First-principles data

Crystal & Symmetry & Functional & Net moment [μB/atom] \\
\hline
tetragonal LaNOSr & I41md, no. 109 & r2SCAN+rVV10 & 0.0 \\
monoclinic vanadium dioxyfluoride & Cc, no. 9 & GGA-PBEsol & 0.0 \\
hexagonal Ga6ScTh2 & P6/mmm, no. 191 & r2SCAN meta-GGA & 0.0 \\
monoclinic LiSn & P2/m, no. 10 & r2SCAN+rVV10 & 0.0 \\
inverse Heusler Fe2GeRu & - & r2SCAN meta-GGA & 1.4 \\
C15 HfMo2 & - & r2SCAN meta-GGA & 0.0 \\
Pt2ZrSe6 & P-31m & r2SCAN+rVV10 & 0.0 \\
orthorhombic AcBaTl2 & Amm2, no. 38 & r2SCAN meta-GGA & 0.0 \\
LiNb2Se4 & Pnnm & r2SCAN+D4 & 0.0 \\
cubic InNbRu2 & Fm-3m, no. 225 & r2SCAN meta-GGA & 0.0 \\
orthorhombic dicalcium plumbide & Pnma, no. 62 & r2SCAN meta-GGA & 0.0 \\
rhombohedral F3Rb & R-3m, no. 166 & r2SCAN+rVV10 & 0.0 \\
KYNi2P2 & P63/mmc & r2SCAN meta-GGA & 0.0 \\
trigonal magnesium monohydride & P-3m1, no. 164 & r2SCAN meta-GGA & 0.0 \\
orthorhombic AsCsP2Rb & Fmmm, no. 69 & r2SCAN meta-GGA & 0.0 \\
triclinic F8Hg3MoO2Ti & P-1, no. 2 & r2SCAN meta-GGA & 0.0 \\
orthorhombic silicon diphosphide & Pbam, no. 55 & r2SCAN meta-GGA & 0.0 \\
cubic AuK2 & Fm-3m, no. 225 & GGA-PBE & 0.2 \\
monoclinic As2Ba2Cd2Sb & C2/m, no. 12 & r2SCAN+rVV10 & 0.0 \\
AlPS4 & P222 & r2SCAN+D4 & 0.0 \\
cubic Cu3HPd & Pm-3m, no. 221 & r2SCAN meta-GGA & 0.0 \\
CaSbS2I & C2/m & r2SCAN+rVV10 & 0.0 \\
rhombohedral HNSi2Sr6 & R-3, no. 148 & r2SCAN meta-GGA & 0.0 \\
trigonal Al2Ge2Th & P-3m1, no. 164 & r2SCAN meta-GGA & 0.0 \\